Computed values

Crystal, Symmetry, Functional, Elastic tensor component C33 [GPa], Elastic tensor component C44 [GPa], ν (Hill average), Polycrystalline P-wave velocity [km/s], Polycrystalline transverse sound velocity [km/s], θD from the mean sound velocity [K]
Y₃Ru₂Al, P4/mmm, DFT-r2SCAN, 128.3, 44.87, 0.288, 4.885, 2.666, 320.9